Formula; Space group; Theory; Result
CaAl2As2; R-3m, #166; SevenNet-0 (machine-learned potential); lowest optical phonon frequency at Γ (imaginary shown as negative) 73.38 1/cm
Cu2SbPS8; C2; r2SCAN+D4; enthalpy of formation -0.17 eV atom⁻¹